DFT-r2SCAN run on Ni-Ti-In compound Ni₂TiIn (Fm3̄m, cubic), neutral Ni-site vacancy, Ni-rich finished: defect formation enthalpy ΔHf = 0.7 eV
band alignment in G0W0 (on r2SCAN's bands) run on orthorhombic CaZrO3 (Pnma), (010) surface (remark: from the mean of two faces 1.3 eV apart; about 1.2 eV less on a face of like energy) finished: CBO vs rutile TiO₂ (G0W0, most stable facet) = 4.25 eV
DFT-HSE06 run on sodium neodymium titanium oxide (NaNdTi₂O₆) (Pmc2₁, orthorhombic) (remark: 4f levels left out) finished: calculated Eg (direct) = 4.33 eV, calculated band gap with SOC = 4.23 eV
DFT-r2SCAN run on Zn₇AuGe₈As₁₂P₄ (P1, triclinic) finished: mass density = 5.34 g/cc, energy above the convex hull of competing phases = 30 meV atom⁻¹, cohesive energy per atom = 3.10 eV/atom, Fermi-level density of states = 0.16 per eV per atom